{"formula": "Ge4S2SeTe", "sg": "#12", "case": "at the lattice parameters of Sn4S2SeTe", "xc": "DFT (PBEsol)", "calculated electronic band gap [eV]": 0.29}
{"formula": "NbVN2 (niobium vanadium nitride)", "sg": "#44", "case": "[001] axis strained uniaxially by +1.2%", "xc": "HSE12s", "calculated electronic band gap [eV]": 0.00}
{"formula": "K2CdBr2Cl2", "sg": "#12", "xc": "hybrid DFT (HSE06)", "calculated electronic band gap [eV]": 4.53}
{"formula": "MgZnSi2Sb4", "sg": "#82", "xc": "HSE12s", "calculated electronic band gap [eV]": 1.11}
{"formula": "Zn6S3Te2Se", "sg": "#5", "xc": "DSH", "calculated electronic band gap [eV]": 2.55}
{"formula": "Nb5C2N3", "sg": "#187", "xc": "HISS", "calculated electronic band gap [eV]": 0.00}
{"formula": "MgZn2SeTe2", "sg": "#156", "xc": "SCAN0", "calculated electronic band gap [eV]": 2.34}
{"formula": "La-Zn-Ga compound LaZnGa", "sg": "#46", "case": "at the lattice parameters of LaZnAl", "xc": "hybrid DFT (HSE06)", "calculated electronic band gap [eV]": 0.00}